Simulation summary

triclinic CrRu₁₀V [P1]; MACE-MPA-0 (machine-learned potential); formation energy: -0.03 eV/atom
monoclinic B₇N₄P₃ [Cm], ultrathin sheet, 1-layer slab; TASK; ionization energy: 3.77 eV
tetragonal InOY₂Zr [P4/mmm], neutral V_Y, 30-atom simulation cell, with respect to the elemental phases; PBEsol; formation energy: 1.57 eV
Si4GeSn3 [Cmm2]; mBEEF; density of states within about 0.4 eV of the Fermi level: 0.034 states/eV per atom
trigonal Pt₄Se₅Te₅Ti [P3m1], Br_Te (site 2 of 5), 1/15 substitution; r2SCAN+D3(BJ); substitution energy: 0.21 eV
cubic CoHfMoTi [F-43m]; rev-vdW-DF2 (remark: doubtful: it includes the strain energy of another functional's geometry); formation energy: -0.23 eV/atom
monoclinic AsSb₂Sc₄Te [P2/m], W_Sc (next to 2 As, 3 Sb and 1 Te), 1/16 substitution; HSE06 (remark: doubtful: it includes the strain energy of another functional's geometry); substitution energy: 4.87 eV
triclinic Au₁₁PtSr [P-1], neutral Hᵢ, supercell size: 26 atoms; PBEsol; density of states within about 0.4 eV of the Fermi level: 0.269 states/eV per atom
orthorhombic Cu₂SnTe₃ [Imm2], (0 1 0) facet, t_film = 19.3 Å; PBEsol; work function: 4.50 eV
monoclinic F₂O₃Sr₄ [C2/m], (0 0 1) facet, t_film = 15.3 Å; EV93; electron affinity: 1.37 eV
tetragonal FSY, As_S, 1/8 substitution; PBEsol (remark: doubtful: the moment doesn't fit the electron count, so bands are partly filled on this k-mesh); calculated widest gap near the Fermi level: 0.546 eV; calculated gap between filled and empty levels: 0.000 eV
ordered MoS₁.₅Te₀.₅, W_Mo (next to 4 S and 2 Te) in a sheet, 1/12 substitution; r2SCAN+rVV10 (remark: doubtful); ionization energy: 6.17 eV
monoclinic Br₆Ca₂Hg [C2/m], ultrathin sheet, 2 layers thick; r2SCAN+D3(BJ)-ATM; hole mass (harmonic mean over directions): 0.947 m_e
rhombohedral Ga₃InPSb₃ [R3m]; HSE06; calculated widest gap near the Fermi level: 0.472 eV; calculated gap between filled and empty levels: 0.472 eV
orthorhombic LaZn₄ [Cmcm], (1 1 0) facet, t_film = 15.9 Å; r²SCAN; density of states within about 0.2 eV of the Fermi level: 0.575 states/eV per atom
V4AlS8 [F-43m], O substituting for S (3-fold site), 3.12% O; PBEsol; density of states within about 0.4 eV of the Fermi level: 0.607 states/eV per atom; spin polarisation near the Fermi level: 4.33 %; net spin moment of the cell: 2.338 μB; largest spin moment on one atom: 0.245 μB